crystal, symmetry, method, net magnetic moment μ [Bohr magnetons per atom]
VBeAl2, P4/nmm, DFT-PBE, 0.00
Al3Co4Fe, Im-3m, DFT-PBE, 0.62
CoFe3Y2, P6_3/mmc, DFT-PBE, 1.07
CoMoO5P, C2/c, DFT-HSE06, 0.00